Calculated properties

formula & symmetry & method & result \\
\hline
Pt2CuGa & P4/mmm & r2SCAN meta-GGA & states at Fermi level with spin-orbit coupling 0.21 per eV per atom \\
NiCo2FeSe6 & R3, rhombohedral & r2SCAN meta-GGA & site moments (Ni) 0.50 μB; site moments (Fe) 2.05 μB \\